DFT results

[MACE-MPA-0 (machine-learned potential)] NbCo3Al2 [P4/mmm] (remark: without LO-TO splitting): maximum zone-center phonon frequency (no LO-TO splitting) = 346 cm-1
[HSE06] strontium yttrium oxide (Sr2YO3) [P-3m1], P3m1-ordered, unlike-pair fraction 17%: DOS within ~0.4 eV of EF = 0.167 states/eV per atom
[PET-MAD-S 1.6 (machine-learned potential)] Hf2CAs [P63/mmc], +2% biaxial strain in the (0001) plane, other dimensions held: E_strain = 13.60 meV atom⁻¹, mean in-plane stress σ∥ (positive = tensile) = 6.690 GPa
[GGA-PBEsol] yttrium iridium iron boride (YIrFeB2) [I-4m2]: DOS within ~0.2 eV of EF = 0.499 states/eV per atom
[M11-L] Ag2SeTe2 [C2/m], (001) biaxial strain, ε = -4.5%: DOS within ~0.2 eV of EF = 0.543 states/eV per atom
[DD-RSH-CAM] C6H2F4 (tetrafluorobenzene) [P2_1/c], external pressure of 8 GPa: calculated energy band gap = 6.41 eV
[optB88-vdW] Ti2SiPTe2 [P-4m2]: cell volume per atom = 21.0 Å³ per atom
[r²SCAN] titanium molybdenum nitride (Ti3MoN4) [R-3m], (0001) biaxial strain, ε = +3%: cell volume per atom = 10.0 Å³ per atom